First-principles data

We ran HISS on Y₅O₇ [C2/m] (+4.5% axial strain in the [010] direction) and found that its density of states within about 0.4 eV of the Fermi energy is 0.131 states/eV per atom, its strain energy E_s is 21.36 meV/atom and its σ_uniaxial (tensile > 0) is 11.03 GPa.
When Au4Ga3Sb [I4/mmm] is calculated with PET-OMat-S (machine-learned potential) (remark: without LO-TO splitting), the highest optical phonon frequency at Γ is 161 cm^-1.
When Y2Zn2In [P4/mbm] is calculated with DFT (LDA) (remark: doubtful), the density of states within about 0.2 eV of the Fermi energy is 0.788 states/eV per atom.
We ran OFR2 on SrIrGaO₆ [P312] and found that its calculated band gap is 0.00 eV.